r2SCAN run on cubic trizirconium tetranitride (remark: signs depend on the cell's orientation) finished: nonlinear optical coefficient d14 = 4.23 pm/V